Calculations on a Ga atom (bonded to 4 O at 1.82 to 1.88 Å) (the higher in coupling of 2 such) in melt-quenched amorphous InGaZnO<sub>4</sub> (quench rate 3 K/ps) (quenched structure 8, no defects) with LAK on r2SCAN geometries (remark: such values missed their lab check; a learned potential made the glass) yield a NQCC C_Q for Ga-71 of 17.1 MHz.